{"compound": "CaBi6O4(PO4)4", "space_group": "P-1", "method": "DFT-r2SCAN", "shear modulus [GPa]": 40.7, "Young's modulus [GPa]": 102, "lateral contraction ratio ν": 0.25, "D_calc [g/cc]": 6.89, "bulk modulus of elasticity [GPa]": 68.7, "universal anisotropy index A^U": 0.94}
{"compound": "Rb7SmFe6O2(PO4)8", "space_group": "P-1", "method": "r2SCAN+U", "total moment (4f moments not included) [μB per formula unit]": 0.00}